L12 FePd3 in Pm-3m was studied in EAM (force field), where its lowest optical phonon at the zone centre (negative if imaginary) equals 134.7 cm⁻¹.
Within PET-OMAD-S (machine-learned potential), NbTa2AsN2 in Amm2 is found to have a lowest optical phonon at the zone centre (negative if imaginary) of 151.7 cm⁻¹.
Within Stillinger-Weber (force field), ordered ZnS0.8Te0.2 in R3m is found to have a lowest optical phonon at the zone centre (negative if imaginary) of 45.40 cm⁻¹.
Within PBEsol, La2GaSn in Amm2 is found to have a lowest optical phonon at the zone centre (negative if imaginary) of 75.28 cm⁻¹, an electron-phonon coupling constant λ of 0.466 and an electrons' mean free path at 300 K of 2.518 nm.
CdBeSeTe in Pmm2 was studied in r2SCAN, where its lowest optical phonon at the zone centre (negative if imaginary) equals 67.20 cm⁻¹.
Within HSE06, Bi2PbSrCs2 in P-4m2 is found to have a lowest optical phonon at the zone centre (negative if imaginary) of 22.42 cm⁻¹.
Within PET-OMAD-S (machine-learned potential), SnGe8C in R3m is found to have a lowest optical phonon at the zone centre (negative if imaginary) of 29.24 cm⁻¹.
Within r2SCAN, NbW2C in Cmcm is found to have a lowest optical phonon at the zone centre (negative if imaginary) of -31.20 cm⁻¹.